Q: What does r2SCAN+SOC give for Ca2Pd3Sb (P63/mmc) (remark: doubtful: it includes the strain energy of another functional's geometry)?
A: The ΔH_f is -0.83 eV per atom.

Q: What does MACE-MPA-0 (machine-learned potential) give for Ca2Cu3Zn (P63/mmc)?
A: The ΔH_f is -0.16 eV per atom.